{"compound": "Zn5Sr", "space_group": "P6/mmm", "method": "DFT-r2SCAN", "Sr RMS displacement per axis at 0 K [Å]": 0.043, "Zn RMS displacement per axis at 0 K [Å]": 0.049}
{"compound": "MnCaRb2F6", "space_group": "Fm-3m", "method": "r2SCAN+U", "Rb RMS displacement per axis at 0 K [Å]": 0.053, "Ca RMS displacement per axis at 0 K [Å]": 0.045, "Mn RMS displacement per axis at 0 K [Å]": 0.043, "F RMS displacement per axis at 0 K [Å]": 0.077}